Simulation summary

Compound; Space group; System; Theory; Remark; Result
anti-CdI2-type Ti2O; P-3m1; -; PBEsol+DMFT; -; "largest screened d-shell local moment in the paramagnetic phase 0.058 μB; maximum short-time (τ = 0) d-shell moment 1.575 μB"
Ni4Zr3Si4; Immm; Ti-on-Zr substitution (Ti_Zr) (12-fold site), 1 in 9; PBEsol; -; substitution energy E_sub 0.43 eV
RhLaSb2; P4/nmm; -; r2SCAN+D3(BJ); -; calculated E_gap 0.00 eV
Cu2Ta3; I4/mmm; neutral vacancy on the Ta sublattice (V_Ta) (9-fold site), 25-atom cell; r2SCAN; -; DOS within ~0.4 eV of EF 0.633 states/eV per atom
Au4Nb (001); I4/mmm; 10.2 Å film; HSE06; doubtful; work function Φ 5.02 eV
Sn3Pd12W; P4/mmm; neutral W antisite on the Pd site (W_Pd) (site 1 of 5), 32-atom cell, from the pure elements; r2SCAN; -; formation energy E_f 0.75 eV
Sn2CdSe3; I4/mmm; -; r2SCAN+rVV10; -; volume 25.7 Å^3/atom
Al4In2N3P3; Cm; -; r2SCAN; -; DOS within ~0.4 eV of EF 0.082 states/eV per atom